Simulation summary

crystal	space group	case	method	remark	surface energy σ [J/m^2]
NaSr2SbTe(110) surface	No. 129	-	r²SCAN+rVV10	-	0.5
Hf2Ru5Ga2	P3m1	(11-20) surface	r²SCAN	-	2.2
Cs8TlPb8Br23(110) surface	No. 8	-	r²SCAN+rVV10	perhaps lowered by a distortion	0.2
Cs2La2GeTe2(0001) surface	No. 166	-	r²SCAN+rVV10	-	0.1